Calculated properties

| crystal | space group | case | method | remark | result |
|---|---|---|---|---|---|
| gaseous P(NEtMe)2(OH) | - | name: bis(ethylmethylamino)(hydroxy)phosphine | binary-encounter-Bethe (BEB) theory on Hartree-Fock orbitals with an ωB97M-V threshold | this method missed its lab check | peak total electron-impact ionization cross section 25.1 Å² |
| monoclinic HfO2 | P21/c | N on O's site next to Ta on Hf's site, charge -1, spin 1/2, on the O site with 4 Hf at a mean 2.20 Å, about C1 symmetry, nucleus: Ta with 6 O at 2.05 to 2.24 Å and 1 N at 2.12 Å, part of the defect and with the most spin | DD-PBE0 on HSE06 geometries | transition-metal guests' couplings missed their lab check; much of the isotropic part may be the PAW potential's error; the PAW potential made test molecules' isotropic parts too large; the orbital term is left out, and may be large; the isotropic part lacks core polarization | isotropic ¹⁸¹Ta hyperfine coupling a -520 MHz |
| a bilayer of PtSSe (S-Pt-Se from the bottom) sliding from AbC AbC to AbC BcA stacking | - | sites lettered from the bottom, anions in capitals | HSE06-D3(BJ) on r2SCAN+rVV10 geometries | not checked against measurements | change in the electrostatic potential step (vacuum above minus below) 70.7 mV; switchable 2D polarization (half the magnitude of the change in the vertical dipole per area) 0.313 pC/m |
| ZrC | No. 225 | B interstitial defect, energetically preferred site, surrounded by 3 C and 1 Zr, B chemical potential from rhombohedral α-B | r2SCAN+rVV10 on rescaled r2SCAN geometries | not checked against measurements | solution energy (without zero-point energy) 2.56 eV |
| Nb_1 on Mo(100) | - | - | DFT-PBEsol | the same calculation in r2SCAN+rVV10 missed its lab check on metal adatoms | adsorption energy from the free atom (negative if bound) -7.931 eV |
| bare (0001) β-Si3N4 | - | surface N atom (bonded to 2 Si, and to Si of the adsorbate; 0.2 Å below the adsorbate-free surface's top heavy atom) beside reacted SiH2(NHtBu)2 (split into C8H19N2Si (on N and Si), H (on Si) and 2 × H (on N)), θ = 0.67 nm⁻² | r2SCAN on r2SCAN+rVV10 geometries | the surface is metastable, as it has a lower form; other products may be lower | Bader charge of N (ground state) -2.25 e; Bader charge of N (with the core hole, counting its charge) -1.70 e |
| the gas-phase ligand exchange CuCl + Si(CH3)3(N(CH3)2) → Cu(N(CH3)2) + SiCl(CH3)3 | - | - | collision-limit rate theory on CCSD(T)//ωB97X-D3(BJ) | not checked against measurements; no saddle was found, and the real rate may be far lower; the pair may be trapped as a complex | log10 of an upper bound on the rate constant in cm³ molecule⁻¹ s⁻¹ (100 °C, high-pressure limit) -21.1; log10 of an upper bound on the rate constant in cm³ molecule⁻¹ s⁻¹ (200 °C, high-pressure limit) -18.4; log10 of an upper bound on the rate constant in cm³ molecule⁻¹ s⁻¹ (300 °C, high-pressure limit) -16.7; log10 of an upper bound on the rate constant in cm³ molecule⁻¹ s⁻¹ (400 °C, high-pressure limit) -15.4 |
| W2C | No. 162 | interstitial Li (Li_i) diffusion | DFT-r2SCAN | not checked against measurements | migration barrier (within the (001) plane) 1.74 eV; migration barrier (in all three dimensions) 1.93 eV; solution energy at the highest saddle (against bulk Li) 4.50 eV |
| Si0.5Ge0.5(100)(2×1) with two H per dimer (one on each atom) | - | etch step (*Ge)(*GeH)(*Si)SiH → the surface without it + SiH2(g) (SiH2 leaving, with its neighbour's H), at the Si that starts bonded to H at 1.49, Si at 2.36, Ge at 2.40 and Ge at 2.45 Å, whose 2.40 Å bond breaks, whose 2.36 Å bond breaks, whose 2.45 Å bond breaks, 1.22 nm² cell | RPBE//r2SCAN+rVV10 | not checked against measurements; one random arrangement of the alloy | reaction energy (to the separated products, at the best site found) 4.61 eV |
| Ni2Al3 | No. 164 | Co incorporated on the Al sublattice, most favorable crystallographically distinct site | optB86b-vdW on r2SCAN geometries | not checked against measurements | solution energy (against bulk Co and bulk Al) 2.10 eV |
| HCO adsorbate on Ru(10-15) with a preadsorbed chd density of 1.2 nm⁻² | - | 1.69 nm² cell, chd: 1,3-cyclohexadiene | r2SCAN+rVV10//rev-vdW-DF2 | the same calculation in rev-vdW-DF2 missed its lab check on clean surfaces; the clean surface's cell may differ in width | change in adsorption energy from the clean surface (positive if weaker) 0.25 eV |
| a-InGaZnO4 (6.9 OH/nm²) | - | band of the Hf-O stretch of O bonded to Hf and two Zn (mixed with the symmetric Zn-O stretch of O bonded to Hf and two Zn; one mode per cell) at the reacting site before the step O-H* + O-HfCl3* → (O)2HfCl2* + HCl (earlier: HfCl4 binds at O-H and loses Cl as HCl), simulation cell of 1.2 nm² | DFT-PBEsol | not checked against measurements; one small patch, and a learned potential made the glass | infrared intensity (per cell, field normal to the surface) 80 km/mol |
| atomic N adsorbed on Al-terminated Al3Ti(110) precovered with 10.7 N per nm² | - | A = 1.4 nm² | RPBE//rev-vdW-DF2 | the same calculation in rev-vdW-DF2 missed its lab check on clean surfaces; the surface itself rearranges | formation energy (against NH3(g) and H2(g)) -0.82 eV; change in adsorption energy from the clean surface (positive if weaker) -0.79 eV |
| (001)-oriented polar orthorhombic Hf0.5Zr0.5O2 (space group Pca2_1) between short-circuited titanium-terminated TiN(111) electrodes | - | abrupt-interface monodomain model, ordered alloy 8 cation planes thick, TiN (rock salt) epitaxially strained to the film, P vs. cubic fluorite, added H coverage of 1/2 per outermost cation at the upper interface, P toward the lower interface | TASK on r2SCAN+rVV10 geometries | the same calculation in HSE06 missed its lab check; the film became distorted at an interface | electron barrier (interface that the polarization points away from) 1.19 eV; electron barrier (interface that the polarization points toward) 0.53 eV; hole barrier (interface that the polarization points away from) 4.12 eV; hole barrier (interface that the polarization points toward) 4.78 eV |
| a-Al2O3 on a-InGaZn4O7 | - | O atom (bonded to 1 Al at 1.91 Å, 1 Zn at 2.05 Å and 2 In at 2.17 to 2.28 Å; 2.5 Å from the defect's centre; 0.5 Å into the amorphous InGaZn4O7 from the interface) at interstitial O (charge -2; 0.6 Å into the amorphous Al2O3 from the interface) in a stack | HSE06 ΔSCF | atoms' shifts narrowly missed their lab check; one small model of the interface; includes a wider rearrangement of the stack | core-level O 1s binding-energy shift (relative to the same atom without the defect) -0.61 eV |
| single ruthenium adatom on Ta(110) whose surface layer is a quarter Ge | - | - | transition-state theory on RPBE with r2SCAN+rVV10's prefactor | not checked against measurements; a lower route may have been missed; the clean slab's structure differs between functionals; the added element's arrangement is assumed; the prefactor is assumed, and may be tenfold off | rate per path of exchange with a surface atom (25 °C) 230000 s⁻¹; rate per path of exchange with a surface atom (100 °C) 6.3e+06 s⁻¹; rate per path of exchange with a surface atom (250 °C) 2.8e+08 s⁻¹; rate per path of exchange with a surface atom (400 °C) 2.3e+09 s⁻¹ |
| 4H-SiC | - | H–vacancy defect pair (H_i–V_Si), at a cubic (k) Si lattice site, total spin moment 1 μB in the -2 charge state and 0 μB in the -3 charge state | HISS | such barriers missed their lab check, and real ones can be far lower | classical capture barrier from the configuration-coordinate curves (electron capture at charge -2) 0.02 eV; Marcus capture barrier (electron capture at charge -2) 0.03 eV |
| hydroxylated α-Al2O3(0001), with 15.3 bridging OH per nm² | - | reaction O-H* + Si(OMe)4 → O-Si(OMe)3* + MeOH (first ligand exchange), 1.37 nm² cell | rev-vdW-DF2//r2SCAN+rVV10 | r2SCAN+rVV10 missed its lab check on barriers | activation barrier (from the adsorbed state) 0.59 eV; transition-state energy (relative to the separated reactants) -0.17 eV; reverse barrier (from the adsorbed products) 0.97 eV; overall barrier (largest rise from any state to a later one, desorption included) 0.71 eV |
| HfZrO4 | Pc | Sr on Hf's site next to Y on Hf's site, an ordered alloy, in its lowest form at each charge | DD-r2SCAN | the pair may not be bound; not checked against measurements | relaxation volume (charge -3, Fermi level at the valence band top) 24.0 Å³; relaxation volume (charge -3, Fermi level at the conduction band bottom) 17.5 Å³; slope of the formation energy with tensile biaxial strain in the (001) plane (charge -3, Fermi level at the valence band top) -400 meV/%; slope of the formation energy with tensile strain under uniaxial stress along [100] (charge -3, Fermi level at the valence band top) -44 meV/% |
| hexagonal La2O3 | - | Si–F defect pair (Si_La–F_O), charge 0, at a 4-fold site of O, C1 but nearly Cs symmetry, local vibrational mode: the 2nd highest of 2 | HSE06 at r2SCAN's lattice | its lab check passed, but had no case like this | harmonic wavenumber 666 cm-1 |
| quartz (SiO2) | No. 154 | Zr–C defect pair (Zr_Si–C_Si), charge -1, spin 1/2, about C1 symmetry, nucleus: Zr with 5 O at 1.94 to 2.13 Å, part of the defect, 3.04 Å from the atom with the most spin | DD-PBE0 on HSE06 geometries | a lower, rearranged state exists; the isotropic part lacks core polarization | axial ⁹¹Zr hyperfine coupling b (A∥ = a + 2b) -2.91 MHz |
| crystalline InP (F-43m) containing 6.25 Y_In impurities per hundred In sites (1.2×10²¹ cm⁻³) | - | neutral dopants in a periodic supercell, lattice constants fixed at the undoped r2SCAN+rVV10 values, without SOC | TASK on r2SCAN geometries | not checked against measurements | shift of the valence band edge on doping (aligned at the host's cores) -0.123 eV; spectral weight kept by the valence band edge 95 %; share of the valence band edge on Y 3.6 %; shift of the conduction band edge on doping (aligned at the host's cores) 0.134 eV; spectral weight kept by the conduction band edge 90 %; share of the conduction band edge on Y 0.5 % |
| reaction CuH* + H* → Cu* + H2* on Al/Cu-terminated η2-CuAl(001) (axes b < c < a) | - | - | harmonic transition-state theory on RPBE//rev-vdW-DF2 | the saddle is only one stage's, and another may be higher; DFT didn't follow the whole path | log10 of the backward rate constant in s⁻¹ (300 °C, per site at unit coverages) 9.8 |
| otherwise adsorbate-free Si(001)-2×1 at +1.5% in-plane strain | - | reaction SiH2Cl* → SiHCl* + H* (decomposition of an adsorbed fragment; the group's H moves to a surface Si atom that is two bonds from its site) at the two atoms of one dimer (Si-SiH2Cl and Si-Cl), surface supercell of 2.44 nm² | RPBE//r2SCAN+rVV10 | r2SCAN+rVV10 missed its lab check on barriers; a bare dimer is flat rather than buckled in some state; a spin crossing wasn't calculated; on this stretched face a flat dimer may be lower; the reference surface relaxed to a lower form | activation barrier 1.15 eV |
| gas-phase conversion of InF3 to In(PH2)F2 via protonolysis by PH3 with release of HF | - | - | PBE0-D3(BJ)//ωB97X-D3(BJ) | - | reaction enthalpy at 298 K -44.4 kJ/mol |
| gas-phase protolysis MgCp2 + HCl → MgCpCl + CpH | - | - | transition-state theory with Eckart tunneling on r2SCAN-D4//ωB97X-D3(BJ) | the same calculation in ωB97M-V missed its lab check on rates; a lower saddle may exist | log10 of the rate constant in cm³ molecule⁻¹ s⁻¹ (100 °C, high-pressure limit) -14.4; log10 of the rate constant in cm³ molecule⁻¹ s⁻¹ (200 °C, high-pressure limit) -13.9; log10 of the rate constant in cm³ molecule⁻¹ s⁻¹ (300 °C, high-pressure limit) -13.6; log10 of the rate constant in cm³ molecule⁻¹ s⁻¹ (400 °C, high-pressure limit) -13.3 |
| adsorbate-free wurtzite-type ZnO(10-10) | - | intact adsorbed MoF6, θ = 0.75 nm⁻² | r2SCAN on r2SCAN+rVV10 geometries | at best metastable, as a reacted form is lower; a bond of the surface opens | shift of the vacuum level by the adsorbate (relative to the adsorbate-free surface) 0.67 eV |
| a-SiC:H (42 at.% H, Si40C44H60) | - | reaction Si-CH3 + HBr → Si-Br + CH4 of one molecule with one Si-CH3 bond, for cleavage of one typical Si–C bond of length 1.86 Å, Si center bound to 4 C, departing C bound to 3 H and 1 Si, angles at C of 107°, 113° and 114° to the bond | PBE0-D3(BJ) on r2SCAN+rVV10 geometries | the same calculation in r2SCAN+rVV10 missed its lab check on reaction energies; the glass is a bond-switching model | reaction energy (from the free gas and the empty glass, with the by-product removed to the gas, negative if favourable) -1.22 eV |
| amorphous In-Zn-O with In:Zn = 5:1 | - | In atom (bonded to 6 O at 2.10 to 2.23 Å), quenched, defect-free, sample ID 4 | DFT-r2SCAN | such values missed their lab check, which had only other elements; a learned potential made the glass; the sign means little, as η is near 1 | quadrupole coupling C_Q of ¹¹⁵In 104 MHz; field-gradient asymmetry η 0.96 |
| Al(C2H5)Cl2/NiAl(100) (Al-terminated) | - | - | optB88-vdW//rev-vdW-DF2 | the same calculation in rev-vdW-DF2 missed its lab check on binding energies | harmonic free energy of adsorption at 10 Pa (200 °C) -1.34 eV; harmonic free energy of adsorption at 10 Pa (300 °C) -1.07 eV; harmonic free energy of adsorption at 10 Pa (400 °C) -0.80 eV |
| Ge | - | C interstitial defect, experimental lattice parameters, charge state +1, S = 1/2, approximately C_2v symmetry | r2SCAN on HSE06 geometries | - | net spin on all the C atoms 0.67 electrons; net spin on all the Ge atoms 0.33 electrons |
| wurtzite ZnS with Cd on 33.3% of the cation sites | - | stress-free, one quasi-random Zn32Cd16S48 cell, single domain | r2SCAN+rVV10 | - | clamped-ion piezoelectric constant e33 -0.70 C/m²; internal-strain part of the piezoelectric constant e33 1.03 C/m²; clamped-ion elastic constant C33 167 GPa |